- MoTa2O8 in Cmm2, #35: HSE12 calculated lowest direct bandgap 3.159 eV
- Sn2CdZnP3As in P1, #1, -1% (001) biaxial strain: DFT-HSE06 calculated lowest direct bandgap 1.161 eV, strain energy 1.488 meV atom⁻¹, mean biaxial stress (tension positive) -0.973 GPa
- MgCd2Se3 in Imm2, #44: DFT-HSE06 calculated lowest direct bandgap 2.144 eV
- Pb2HgSSe2 in P3m1: HISS+SOC calculated lowest direct bandgap 1.232 eV, hole effective mass (harmonic mean over directions) 0.262 m_e